Simulation summary

formula; space group; system; functional; remark; result
monoclinic ZrO2; P21/c; Ti on Zr's site, charge -1, spin 1/2, about C1 symmetry, nucleus: O with 3 Zr at 2.13 to 2.23 Å and 1 Ti at 2.18 Å, 2.18 Å from the atom with the most spin; DD-PBE0 on HSE06 geometries; the sign means little, as η is near 1; quadrupole coupling eQVzz/h of ¹⁷O -0.65 MHz
ordered Hf₀.₅Zr₀.₅O₂; Pc; Al_{Zr}–W_{Hf}, polar orthorhombic phase, Hf and Zr in alternate (001) planes, charge -1, spin 1, about C1 symmetry, nucleus: O with 1 W at 2.10 Å, 2 Zr at 2.15 to 2.27 Å and 1 Hf at 2.25 Å, 2.1 Å from the atom with the most spin; r2SCAN on HSE06 geometries; the sign means little, as η is near 1; quadrupole coupling eQVzz/h of ¹⁷O 1.45 MHz
alpha-Al2O3; R-3c; interstitial Ag, charge +2, spin 1/2, about Ci symmetry, nucleus: O with 4 Al at 1.92 to 2.10 Å and 1 Ag at 2.07 Å, 2.07 Å from the atom with the most spin, mean of 4 alike; PBEsol on HSE06 geometries; the sign means little, as η is near 1; quadrupole coupling eQVzz/h of ¹⁷O 2.67 MHz
monoclinic HfO2; P21/c; C on O's site next to Sc on Hf's site, charge +1, spin 1, on the O site with 3 Hf at a mean 2.08 Å, about C1 symmetry, nucleus: O with 1 C at 1.32 Å, 1 Sc at 2.19 Å and 2 Hf at 2.32 to 2.76 Å, 1.32 Å from the atom with the most spin; r2SCAN on HSE06 geometries; the ground state is unsure; "quadrupole coupling eQVzz/h of ¹⁷O -6.22 MHz; net spin on the atom (in its Voronoi cell) 0.261 electrons"
α-quartz SiO2; P3221; S on O's site next to Sn on Si's site, charge +1, spin 1/2, about C1 symmetry, nucleus: O with 1 Si at 1.62 Å and 1 Sn at 1.91 Å, 3.04 Å from the atom with the most spin; r2SCAN on HSE06 geometries; -; "quadrupole coupling eQVzz/h of ¹⁷O -5.50 MHz; net spin on the atom (in its Voronoi cell) 0.038 electrons"
hexagonal La2O3; P-3m1; Al on La's site next to Al on La's site, charge +1, spin 1/2, about C1 symmetry, nucleus: O with 1 Al at 1.77 Å and 3 La at 2.53 to 2.66 Å, 3.04 Å from the atom with the most spin, mean of 2 alike; r2SCAN on HSE06 geometries; -; "quadrupole coupling eQVzz/h of ¹⁷O -1.13 MHz; net spin on the atom (in its Voronoi cell) 0.040 electrons"
beta-Ga₂O₃; C2/m; Li_{Ga}–Zr_{Ga}, charge 0, spin 1/2, on the Ga site with 4 O at a mean 1.84 Å and the Ga site with 6 O at a mean 2.00 Å, about C1 symmetry, nucleus: O with 3 Ga at 1.85 to 2.00 Å, 2.49 Å from the atom with the most spin; r2SCAN on HSE06 geometries; -; "quadrupole coupling eQVzz/h of ¹⁷O 2.60 MHz; net spin on the atom (in its Voronoi cell) 0.169 electrons"
HfSiO4; I41/amd; La on Hf's site next to Ti on Hf's site, charge +1, spin 1, about C1 symmetry, nucleus: O with 1 Si at 1.66 Å and 2 Hf at 2.20 to 2.29 Å, 8.21 Å from the atom with the most spin; DD-PBE0 on HSE06 geometries; the sign means little, as η is near 1; quadrupole coupling eQVzz/h of ¹⁷O 4.32 MHz
MgO; -; N_{O}–V_{Mg}, charge +1, spin 1, about Cs symmetry, nucleus: O with 5 Mg at 1.98 to 2.07 Å, 2.54 Å from the atom with the most spin, mean of 2 alike; r2SCAN on HSE06 geometries; -; "quadrupole coupling eQVzz/h of ¹⁷O 1.01 MHz; net spin on the atom (in its Voronoi cell) 0.064 electrons"
cubic Y₂O₃; Ia3̄; Cu_{Y}, charge -1, spin 1/2, on the Y site with 6 O at a mean 2.28 Å, about C1 symmetry, nucleus: O with 1 Cu at 2.07 Å and 3 Y at 2.28 to 2.37 Å, 2.07 Å from the atom with the most spin, mean of 2 alike; r2SCAN on HSE06 geometries; -; "quadrupole coupling eQVzz/h of ¹⁷O -3.55 MHz; net spin on the atom (in its Voronoi cell) 0.085 electrons"
tetragonal GeO₂; -; Y_{Ge}, charge +1, spin 1, about C2v symmetry, nucleus: O with 3 Ge at 1.88 to 1.92 Å, 2.59 Å from the atom with the most spin, mean of 4 alike; r2SCAN on HSE06 geometries; -; "quadrupole coupling eQVzz/h of ¹⁷O 6.96 MHz; net spin on the atom (in its Voronoi cell) 0.059 electrons"
ZrSiO4; I41/amd; N on O's site next to Y on Zr's site, charge 0, spin 1, about Cs symmetry, nucleus: O with 1 Si at 1.60 Å and 2 Zr at 2.14 to 2.28 Å, 2.7 Å from the atom with the most spin, mean of 2 alike; HSE06; the sign means little, as η is near 1; "quadrupole coupling eQVzz/h of ¹⁷O -2.46 MHz; field-gradient asymmetry η 0.94"
Si₂N₂O; Cmc2₁; B_{Si}–B_{Si}, charge -1, spin 1/2, about C1 symmetry, nucleus: O with 1 B at 1.46 Å and 1 Si at 1.61 Å, 2.47 Å from the atom with the most spin; r2SCAN on HSE06 geometries; -; "quadrupole coupling eQVzz/h of ¹⁷O -6.32 MHz; net spin on the atom (in its Voronoi cell) 0.034 electrons"